Computed values

r2SCAN gives the N_O defect in melt-quenched amorphous InGaZnO$_4$ (quench rate: 270 K/ps) (charge 0, with N bonded to Ga at 1.89 Å, Ga at 1.95 Å, Zn at 2.08 Å, In at 2.32 Å) (remark: a learned potential made the glass) a QTAIM charge of that N atom of -1.25 e.